First-principles data

Task: estimate the PBE+D3(BJ) result for AlAs2I2V [Amm2] (under uniaxial strain of +3% in the [100] direction).
Answer: electronic density of states near the Fermi level (within about 0.4 eV) 0.506 states/eV per atom, largest atomic spin magnetic moment 2.342 Bohr magnetons, E_strain 2.793 meV atom⁻¹ and tension-positive uniaxial stress 1.138 GPa

Task: estimate the DFT-r2SCAN result for AlFe2La3O9 [Cmmm].
Answer: electronic density of states near the Fermi level (within about 0.4 eV) 0.241 states/eV per atom, DOS spin polarization near E_F -34.64 % and largest atomic spin magnetic moment 3.496 Bohr magnetons